Computed values

Sn2ReMoS8 (space group P3m1) by r²SCAN+rVV10 => calculated density 5.277 g/cm3, average nearest-neighbor distance ⟨dNN⟩ 2.494 Å, lattice parameter a 3.399 Å, c 24.41 Å, mean Re-site bond distance (CN = 6) 2.416 Å